Calculated properties

compound	space group	theory	remark	formation energy referenced to the R3̄m phases of Mg₂AgZn₃ and Mg₂AgHg₃ [meV atom⁻¹]
Mg2AgZn2Hg	C2/m	PBEsol	doubtful: the cell and its end members may not have kept one structure	-6.781
Mg-Ag-Zn-Hg compound Mg₂AgZnHg₂	C2/m	PBEsol+D3	doubtful: it includes the strain energy of another functional's geometry	-12.04